Computed values

At the r²SCAN+SOC level, holes in AgCu2PS4 in Pmn21 shows a maximum power factor per unit relaxation time (PF/τ) at 300 K of 6.1 ×10¹⁰ W/(m K² s), a maximum power factor per unit relaxation time (PF/τ) at 600 K of 20 ×10¹⁰ W/(m K² s) and a maximum power factor per unit relaxation time (PF/τ) at 900 K of 32 ×10¹⁰ W/(m K² s). At the r²SCAN+SOC level, electrons in orthorhombic GeS2 in Fdd2 shows a maximum power factor per unit relaxation time (PF/τ) at 300 K of 9.7 ×10¹⁰ W/(m K² s), a maximum power factor per unit relaxation time (PF/τ) at 600 K of 20 ×10¹⁰ W/(m K² s) and a maximum power factor per unit relaxation time (PF/τ) at 900 K of 30 ×10¹⁰ W/(m K² s). At the HSE06+SOC level, electrons as charge carriers in MgTiN2 in #62 shows a maximum power factor per unit relaxation time (PF/τ) at 300 K of 6.5 ×10¹⁰ W/(m K² s), a maximum power factor per unit relaxation time (PF/τ) at 600 K of 16 ×10¹⁰ W/(m K² s) and a maximum power factor per unit relaxation time (PF/τ) at 900 K of 26 ×10¹⁰ W/(m K² s). According to HSE06+SOC, holes in Ba2NiPtO6 in P-3m1 has a maximum power factor per unit relaxation time (PF/τ) at 300 K of 11 ×10¹⁰ W/(m K² s), a maximum power factor per unit relaxation time (PF/τ) at 600 K of 10 ×10¹⁰ W/(m K² s) and a maximum power factor per unit relaxation time (PF/τ) at 900 K of 9.2 ×10¹⁰ W/(m K² s). According to HSE06+SOC, electrons as charge carriers in NaBaPdH3 in #194 has a (PF/τ)_max (300 K, abs(S) ≥ 100 μV/K) of 30 ×10¹⁰ W/(m K² s). At the HSE06+SOC level, electrons as charge carriers in scheelite-type BaWO4 shows a maximum power factor per unit relaxation time (PF/τ) at 300 K of 17 ×10¹⁰ W/(m K² s), a maximum power factor per unit relaxation time (PF/τ) at 600 K of 26 ×10¹⁰ W/(m K² s) and a maximum power factor per unit relaxation time (PF/τ) at 900 K of 26 ×10¹⁰ W/(m K² s). At the HSE06+SOC level, electrons as charge carriers in Hg2Cd2ZnTe5 in #119 shows a maximum power factor per unit relaxation time (PF/τ) at 300 K of 0.91 ×10¹⁰ W/(m K² s), a maximum power factor per unit relaxation time (PF/τ) at 600 K of 2.5 ×10¹⁰ W/(m K² s) and a maximum power factor per unit relaxation time (PF/τ) at 900 K of 4.5 ×10¹⁰ W/(m K² s). According to r²SCAN+SOC, hole transport in Nd2HgO4 in #12 has a maximum power factor per unit relaxation time (PF/τ) at 300 K of 13 ×10¹⁰ W/(m K² s), a maximum power factor per unit relaxation time (PF/τ) at 600 K of 13 ×10¹⁰ W/(m K² s) and a maximum power factor per unit relaxation time (PF/τ) at 900 K of 14 ×10¹⁰ W/(m K² s). At the r²SCAN+SOC level, hole transport in Nb(S2)(P2S6) in #64 (remark: The undoped crystal's own electrons and holes change the coefficient by 10 μV/K or more up to 10¹⁸ per cm³ at 900 K, and the second set's often at heavier doping and lower temperature too. Those values hang on the gap, and on giving electrons and holes the same relaxation time. r2SCAN usually makes a gap too narrow. HSE06 gives these bands a gap of 2.25 eV; The holes are so heavy that they may hop rather than move in bands, which the calculation assumes) shows a maximum power factor per unit relaxation time (PF/τ) at 300 K of 1.8 ×10¹⁰ W/(m K² s), a maximum power factor per unit relaxation time (PF/τ) at 600 K of 1.0 ×10¹⁰ W/(m K² s) and a maximum power factor per unit relaxation time (PF/τ) at 900 K of 0.69 ×10¹⁰ W/(m K² s). At the HSE06+SOC level, electrons as charge carriers in InAl2N3 in #9 shows a maximum power factor per unit relaxation time (PF/τ) at 300 K of 2.1 ×10¹⁰ W/(m K² s), a maximum power factor per unit relaxation time (PF/τ) at 600 K of 5.7 ×10¹⁰ W/(m K² s) and a maximum power factor per unit relaxation time (PF/τ) at 900 K of 10 ×10¹⁰ W/(m K² s). At the HSE06+SOC level, hole transport in Mg2TiGeN4 in #31 shows a maximum power factor per unit relaxation time (PF/τ) at 300 K of 12 ×10¹⁰ W/(m K² s), a maximum power factor per unit relaxation time (PF/τ) at 600 K of 29 ×10¹⁰ W/(m K² s) and a maximum power factor per unit relaxation time (PF/τ) at 900 K of 36 ×10¹⁰ W/(m K² s). At the r²SCAN+SOC level, electrons as charge carriers in GaAl3N4 in #8 shows a maximum power factor per unit relaxation time (PF/τ) at 300 K of 2.2 ×10¹⁰ W/(m K² s), a maximum power factor per unit relaxation time (PF/τ) at 600 K of 6.0 ×10¹⁰ W/(m K² s) and a maximum power factor per unit relaxation time (PF/τ) at 900 K of 11 ×10¹⁰ W/(m K² s). At the HSE06+SOC level, electrons as charge carriers in Li8SnO6 in #148 shows a maximum power factor per unit relaxation time (PF/τ) at 300 K of 3.2 ×10¹⁰ W/(m K² s), a maximum power factor per unit relaxation time (PF/τ) at 600 K of 8.8 ×10¹⁰ W/(m K² s) and a maximum power factor per unit relaxation time (PF/τ) at 900 K of 16 ×10¹⁰ W/(m K² s). At the r²SCAN+SOC level, electrons as charge carriers in CsCl-type CsBr shows a maximum power factor per unit relaxation time (PF/τ) at 300 K of 9.8 ×10¹⁰ W/(m K² s), a maximum power factor per unit relaxation time (PF/τ) at 600 K of 27 ×10¹⁰ W/(m K² s) and a maximum power factor per unit relaxation time (PF/τ) at 900 K of 51 ×10¹⁰ W/(m K² s). According to r²SCAN+SOC, hole transport in Sr3TeSe2 in #71 has a maximum power factor per unit relaxation time (PF/τ) at 300 K of 4.6 ×10¹⁰ W/(m K² s), a maximum power factor per unit relaxation time (PF/τ) at 600 K of 15 ×10¹⁰ W/(m K² s) and a maximum power factor per unit relaxation time (PF/τ) at 900 K of 26 ×10¹⁰ W/(m K² s). At the HSE06+SOC level, hole transport in Rb2PO3F in #62 (remark: The holes are so heavy that they may hop rather than move in bands, which the calculation assumes) shows a maximum power factor per unit relaxation time (PF/τ) at 300 K of 7.8 ×10¹⁰ W/(m K² s), a maximum power factor per unit relaxation time (PF/τ) at 600 K of 8.2 ×10¹⁰ W/(m K² s) and a maximum power factor per unit relaxation time (PF/τ) at 900 K of 6.8 ×10¹⁰ W/(m K² s).